Q: What does rev-vdW-DF2 give for Mg2In2O3Te2 (space group P-3m1)?
A: The volume is 18.5 Å³ per atom.

Q: What does MACE-MPA-0 (machine-learned potential) give for 2H delafossite YCuO₂?
A: The volume is 15.9 Å³ per atom.

Q: What does rev-vdW-DF2 give for CSe₂ (space group No. 136) (at a pressure of 1.5 GPa)?
A: The volume is 25.6 Å³ per atom.

Task: estimate the DFT (r2SCAN) result for Sn2Hg3Se2Te3 (space group Imm2).
Answer: volume 27.8 Å³ per atom